ordered BeTe0.75S0.25 [Pm, monoclinic]; DFT (LDA) (remark: doubtful: it includes the strain energy of another functional's geometry); E_mix (ref. BeTe and BeS, both R-3m) 40.42 meV/atom